Calculations on a Ga atom (bonded to 4 O; 3.85 Å from the defect) at interstitial H (charge -1; as H on metal; nearest metals Zn at 1.8 Å, Zn at 2.0 Å, Ga at 2.0 Å, Ga at 2.8 Å and Zn at 3.1 Å) in amorphous InGaZnO4 cooled from the melt at 3 K/ps with HSE06 on r2SCAN geometries (remark: such values missed their lab check; a learned potential made the glass; usually not the lowest form at this charge) yield a C_Q (e²qQ/h) of ⁷¹Ga of 12.6 MHz. With r2SCAN+rVV10, we obtain for an N atom (in C6H16MoN3; bonded to C and Mo) of the adsorbed product of the step O-Mo(NtBu)2(NMe2)* → O-Mo(NtBu)(NMe2)(NH)* + Me2C=CH2 (earlier: Mo(NtBu)2(NMe2)2 binds at O-H and loses NMe2 as HNMe2) on α-cristobalite SiO2(101) with 4.9 single silanols per nm² (coverage 0.61 per nm²) (remark: the product may have lower forms) an interatomic distance between bonded N and C atoms of 1.44 Å, an interatomic distance between bonded N and Mo atoms of 1.73 Å and a height z (z = 0 at the top heavy atom of the adsorbate-free surface) of 2.2 Å.